First-principles data

When an MFM capacitor of tetragonal (P4mm) BaTiO$_{3}$ (001) with its VN(001) top and bottom electrodes shorted (16 cation planes thick, ending in TiO2 below and BaO above, rock-salt VN strained to fit the film, abrupt single-domain model, polarized away from the top interface) is calculated with r2SCAN+rVV10 (remark: not checked against measurements; carriers spilled into the film in r2SCAN+rVV10, so barriers and fields reflect a pinned band edge, not the interface), the normal component of the zero-field polarisation for the structure at the film's mid-thickness is 36.4 μC/cm2 and the electric displacement field at the center of the film is 36.9 μC/cm2.